Simulation summary

crystal, symmetry, theory, result, experimental value
Er2O2(SO4), C2/c, r²SCAN, "mean linear thermal expansion at 300 K in the full quasi-harmonic approximation by r2SCAN 11.1 10⁻⁶/K; share of the positive part of the expansion at 300 K that modes with a negative Grüneisen parameter cancel, by r2SCAN 0.00 %; mismatch between 17 × 10⁻⁶/K and the mean linear thermal expansion at 300 K by r2SCAN 6.6 10⁻⁶/K", -
YVO4, I41/amd, r²SCAN, "mean linear thermal expansion at 300 K in the full quasi-harmonic approximation by r2SCAN 3.6 10⁻⁶/K; share of the positive part of the expansion at 300 K that modes with a negative Grüneisen parameter cancel, by r2SCAN 28 %", linear thermal expansion coefficient = 7.3 10⁻⁶/K
GaSbO4, Cmmm, r²SCAN, "mean linear thermal expansion at 300 K in the full quasi-harmonic approximation by r2SCAN 5.4 10⁻⁶/K; share of the positive part of the expansion at 300 K that modes with a negative Grüneisen parameter cancel, by r2SCAN 1 %; ratio of the lattice thermal conductivity to the linear expansion at 300 K in r2SCAN 6.24 MW/m", -
W4Al3B4, Immm, r2SCAN+rVV10, "mean linear thermal expansion at 300 K in the full quasi-harmonic approximation by r2SCAN 6.2 10⁻⁶/K; share of the positive part of the expansion at 300 K that modes with a negative Grüneisen parameter cancel, by r2SCAN 0.00 %", -